{"compound": "the gas-phase silylation Hf(CH3O)4 + SiH4 → Hf(CH3O)3(SiH3) + CH3OH", "method": "r2SCAN-D4//ωB97X-D3(BJ)", "remark": "not checked against measurements", "enthalpy of reaction at 298 K [kJ mol⁻¹]": 158.1}
{"compound": "gas-phase reaction WOCl4 → WOCl3 + Cl", "method": "ωB97M(2)//PBE0-D3(BJ)", "reaction enthalpy at 298 K [kJ mol⁻¹]": 284.7}
{"compound": "gas-phase reaction SnH3(iPr) → SnH2 + C3H8", "method": "CCSD(T)//PBE0-D3(BJ)", "remark": "not checked against measurements", "reaction enthalpy at 298 K [kJ mol⁻¹]": 48.1}
{"compound": "the gas-phase ligand exchange SiHCl3 + Al(CH3)3 → SiHCl2CH3 + Al(CH3)2Cl", "method": "r2SCAN-D4//ωB97X-D3(BJ)", "remark": "not checked against measurements", "enthalpy of reaction at 298 K [kJ mol⁻¹]": -94.8}
{"compound": "reaction of SiCl4 with H2O2 to form SiCl3OOH and HCl in the gas phase", "method": "PBE0-D3(BJ)//ωB97X-D3(BJ)", "enthalpy of reaction at 298 K [kJ mol⁻¹]": 1.1}
{"compound": "the gas-phase reaction AlH(CH3)F → AlF + CH4", "method": "ωB97M(2)//PBE0-D3(BJ)", "remark": "not checked against measurements", "reaction enthalpy at 298 K [kJ mol⁻¹]": 43.7}
{"compound": "oxidative addition Ru(CO)3(g) + H2(g) → RuH2(CO)3(g)", "method": "r2SCAN-D4//ωB97X-D3(BJ)", "remark": "the same calculation in ωB97M-V missed its lab check on transition metals' reaction enthalpies", "enthalpy of reaction at 298 K [kJ mol⁻¹]": -122.4}
{"compound": "gas-phase reaction WF6 + cyclo[NHSiH2NHSiH2] → W(cyclo[NSiH2NHSiH2])F5 + HF", "system": "second reactant: a molecular model of a silazane ring of two Si; surface modeled: silicon nitride", "method": "CCSD(T)//ωB97X-D3(BJ)", "remark": "not checked against measurements; a structure keeps a stray imaginary mode", "enthalpy of reaction at 298 K [kJ mol⁻¹]": 3.9}
{"compound": "gas-phase reaction ZnCl(NHtBu) → ZnCl(NH2) + Me2C=CH2", "method": "r2SCAN-D4//PBE0-D3(BJ)", "remark": "not checked against measurements", "reaction enthalpy at 298 K [kJ mol⁻¹]": 63.1}
{"compound": "gas-phase reaction WO2 → WO + O", "method": "rev-vdW-DF2//PBE0-D3(BJ)", "remark": "not checked against measurements; spin-orbit coupling is treated only roughly; a ground state's spin is unsure", "reaction enthalpy at 298 K [kJ mol⁻¹]": 724.9}
{"compound": "gas-phase reaction BMe2(OEt) → BHMe2 + MeCHO", "method": "r2SCAN-D4//PBE0-D3(BJ)", "remark": "not checked against measurements", "reaction enthalpy at 298 K [kJ mol⁻¹]": 208.5}
{"compound": "gas-phase ligand exchange Ni(acac)2 + AlCl3 → Ni(acac)Cl + Al(acac)Cl2", "system": "acac: acetylacetonate", "method": "r2SCAN-D4//ωB97X-D3(BJ)", "remark": "not checked against measurements; a ground state's spin is unsure", "enthalpy of reaction at 298 K [kJ mol⁻¹]": -108.1}
{"compound": "gas-phase reaction Al(CH3CH(CH2)CH3)Br2 → AlBr2 + CH3CH(CH2)CH3", "method": "CCSD(T)//PBE0-D3(BJ)", "remark": "not checked against measurements", "reaction enthalpy at 298 K [kJ mol⁻¹]": 329.8}
{"compound": "the gas-phase reaction Sc(MeCp)3 → ScH(MeCp)2 + cyclo[C(CH2)CHCHCHCH]", "method": "PBE0-D3(BJ)", "remark": "not checked against measurements", "reaction enthalpy at 298 K [kJ mol⁻¹]": 233.2, "reaction entropy change, ΔSr, at 298 K and 1 bar [J/(mol K)]": 189}
{"compound": "gas-phase reaction AlH2(EtCp) → AlH2(cyclo[C(CH2)CHCHCHCH]) + CH3", "method": "r2SCAN-D4//PBE0-D3(BJ)", "remark": "not checked against measurements", "reaction enthalpy at 298 K [kJ mol⁻¹]": 281.7}
{"compound": "the gas-phase abstraction GeH4 + H → GeH3 + H2", "method": "ωB97M-V//ωB97X-D3(BJ)", "enthalpy of reaction at 298 K [kJ mol⁻¹]": -76.4, "ΔG of reaction at 100 °C and 1 bar [kJ mol⁻¹]": -87.1, "ΔG of reaction at 200 °C and 1 bar [kJ mol⁻¹]": -90.1, "ΔG of reaction at 300 °C and 1 bar [kJ mol⁻¹]": -93.0, "ΔG of reaction at 400 °C and 1 bar [kJ mol⁻¹]": -95.9}
{"compound": "the gas-phase reaction Zr(N(CH3)2)4 → Zr(CH3NCH2)(N(CH3)2)2 + HN(CH3)2", "method": "rev-vdW-DF2//PBE0-D3(BJ)", "remark": "not checked against measurements", "reaction enthalpy at 298 K [kJ mol⁻¹]": 224.0}
{"compound": "gas-phase reaction Ta(NEt)(OiPr)3 → Ta(NEt)H(OiPr)2 + Me2CO", "method": "PBE0-D3(BJ)", "remark": "not checked against measurements", "reaction enthalpy at 298 K [kJ mol⁻¹]": 200.9, "ΔS(298 K, 1 bar) for the reaction [J/(mol K)]": 195}
{"compound": "the gas-phase reaction Sn(iBu)4 → SnH(iBu)3 + Me2C=CH2", "method": "ωB97M-V//PBE0-D3(BJ)", "remark": "not checked against measurements", "reaction enthalpy at 298 K [kJ mol⁻¹]": 94.2, "reaction free energy at 298 K and 1 bar [kJ mol⁻¹]": 39, "reaction free energy at 500 K and 1 bar [kJ mol⁻¹]": -1, "reaction free energy at 700 K and 1 bar [kJ mol⁻¹]": -41}
{"compound": "gas-phase reaction SiBr2 → SiBr + Br", "method": "ωB97M(2)//PBE0-D3(BJ)", "reaction enthalpy at 298 K [kJ mol⁻¹]": 363.2}
{"compound": "gas-phase reaction SiF3CH3 → SiF2CH2 + HF", "method": "ωB97M-V//PBE0-D3(BJ)", "remark": "not checked against measurements", "reaction enthalpy at 298 K [kJ mol⁻¹]": 429.8}
{"compound": "the gas-phase reaction Ir(acac)(cod) + H2 → IrH(cod) + Hacac", "system": "acac: acetylacetonato, cod: 1,5-cyclooctadiene", "method": "r2SCAN-D4//PBE0-D3(BJ)", "remark": "not checked against measurements", "reaction enthalpy at 298 K [kJ mol⁻¹]": 194.2}
{"compound": "gas-phase reaction HN(CH3)2 + Si(NH2)4 → NH3 + Si(NH2)3(N(CH3)2)", "system": "second reactant: a molecular model of an amino group; surface modeled: silicon nitride", "method": "r2SCAN-D4//ωB97X-D3(BJ)", "remark": "not checked against measurements", "enthalpy of reaction at 298 K [kJ mol⁻¹]": 3.0}
{"compound": "the gas-phase ligand exchange Ni(CH2CHCH2)2 + Al(CH3)3 → Ni(CH2CHCH2)(CH3) + Al(CH2CHCH2)(CH3)2", "method": "r2SCAN-D4//ωB97X-D3(BJ)", "remark": "not checked against measurements", "enthalpy of reaction at 298 K [kJ mol⁻¹]": 147.7}
{"compound": "the gas-phase reaction Sn(OEt)4 → SnH(OEt)3 + MeCHO", "method": "CCSD(T)//PBE0-D3(BJ)", "remark": "not checked against measurements", "reaction enthalpy at 298 K [kJ mol⁻¹]": 91.4}
{"compound": "gas-phase reaction RhCl(PF3)2 + SiH4 → RhH(PF3)2 + SiH3Cl", "method": "PBE0-D3(BJ)", "remark": "not checked against measurements", "reaction enthalpy at 298 K [kJ mol⁻¹]": 12.9, "ΔS(298 K, 1 bar) for the reaction [J/(mol K)]": 20}
{"compound": "gas-phase protolysis Ir(acac)(cod) + N2H4 → Ir(NH2NH)(cod) + Hacac", "system": "Hacac: acetylacetone (enol), acac: acetylacetonate, cod: 1,5-cyclooctadiene", "method": "PBE0-D3(BJ)//ωB97X-D3(BJ)", "remark": "the same calculation in ωB97M-V missed its lab check on transition metals' reaction enthalpies", "enthalpy of reaction at 298 K [kJ mol⁻¹]": 99.1}
{"compound": "the gas-phase ligand exchange WF6 + Al(C2H5)3 → W(C2H5)F5 + Al(C2H5)2F", "method": "PW6B95-D3(BJ)//ωB97X-D3(BJ)", "remark": "not checked against measurements", "enthalpy of reaction at 298 K [kJ mol⁻¹]": -52.3}
{"compound": "gas-phase reaction Al(N(CH3)2)F2 → Al(CH3NCH2)F + HF", "method": "PBE0-D3(BJ)", "remark": "not checked against measurements", "reaction enthalpy at 298 K [kJ mol⁻¹]": 361.6, "reaction entropy change, ΔSr, at 298 K and 1 bar [J/(mol K)]": 160}
{"compound": "the gas-phase reaction TaI3 → TaI2 + I", "method": "optB88-vdW//PBE0-D3(BJ)", "remark": "not checked against measurements; a ground state's spin is unsure", "reaction enthalpy at 298 K [kJ mol⁻¹]": 325.4}
{"compound": "gas-phase reaction SiH3(NiPr2) + HF → SiH2F(NiPr2) + H2", "method": "ωB97M-V//PBE0-D3(BJ)", "reaction enthalpy at 298 K [kJ mol⁻¹]": -145.6, "reaction free energy at 298 K and 1 bar [kJ mol⁻¹]": -136, "reaction free energy at 500 K and 1 bar [kJ mol⁻¹]": -130, "reaction free energy at 700 K and 1 bar [kJ mol⁻¹]": -124}
{"compound": "the gas-phase ligand exchange Al(CH3)2Cl + Zn(C2H5)2 → Al(C2H5)(CH3)Cl + Zn(C2H5)(CH3)", "method": "CCSD(T)//ωB97X-D3(BJ)", "remark": "not checked against measurements", "enthalpy of reaction at 298 K [kJ mol⁻¹]": -1.5}